compound, symmetry, functional, remark, mixing energy relative to Sn2Sb2Se5 and Sn2Sb2Te5 in the Cm structure [meV per atom]
monoclinic Sn2Sb2Te4Se, "Cm, monoclinic", HSE06, -, 15.79
monoclinic Sn2Sb2Te3Se2, "Cm, monoclinic", B3LYP, doubtful: the cell and its end members may not have kept one structure, 26.76